thermal ALD of RuAl on Al-terminated RuAl(100) from Ru(tmm)(CO)3, then Al(CH3)3, doses: 10 Pa for 2 s then 100 Pa for 10 s, with 5 s purges, tmm: trimethylenemethane / a mean-field microkinetic model on optB88-vdW//rev-vdW-DF2 (worse than guessing on published processes) (remark: this model missed its lab check; growth from the precursor alone may be false; the model has no sink for the precursor's carbon, so any that stays limits growth; no growth of RuAl, with solid C favoured; that may be false, as this functional puts deposition too far uphill) / net Al GPC at 100 °C: 0.00 atoms/nm² / net Ru GPC at 100 °C: 0.00 atoms/nm² / net Al GPC at 200 °C: 0.00 atoms/nm² / net Ru GPC at 200 °C: 0.00 atoms/nm²
the aqueous equilibrium [Cu(H2O)6]²⁺ + C2H8N2 ⇌ [Cu(C2H8N2)(H2O)3]²⁺ + 3 H2O, ligand, in any protonation state: ethylenediamine / PBE0-D3(BJ)/SMD//B3LYP-D4 with no outer waters (remark: the same calculation in ωB97M-V/SMD missed its lab check; the method's mean absolute error on like measurements is 8.8 log units) / log10 of the association constant at 25 °C: 20.2
reaction NH* → H* + N* on Ni/Si-terminated NiSi(010) (axes b < a < c) / r2SCAN+rVV10//rev-vdW-DF2 (remark: the same calculation in rev-vdW-DF2 missed its lab check) / E_a from the adsorbed reactant: 1.48 eV
clean copper (111) surface, reaction Zr(NMe2)4 → C8H23N4Zr* + H* (by C-H scission; Zr(NMe2)4 = tetrakis(dimethylamido)zirconium) at a full inhibitor layer of acetic acid (bound by AcOH → C2H3O2* + ½ H2; 6.7 per nm²), less one molecule per cell,, in-plane cell area 1.48 nm², pressure of the gas 10 Pa / transition-state theory on rev-vdW-DF2//r2SCAN+rVV10 (remark: not checked against measurements; an unconfirmed saddle; the inhibitors move aside, over an unknown barrier; with estimated vibrations) / Arrhenius activation energy referenced to the adsorbed state at 250 °C: 0.32 eV / log10 of the rate constant from the adsorbed state in s⁻¹ at 250 °C: 7.6 / log10(k_−1/s⁻¹) for the reverse step at 250 °C: 6.6 / log10 of the reactive sticking probability at 250 °C: -6.5